A two-dimensional crystal of monoclinic CdPSe₂S (space group C2/m, no. 12) (thickness 1 layer) was studied in r2SCAN+D3(BJ), where its cleavage energy equals 0.28 J m-2.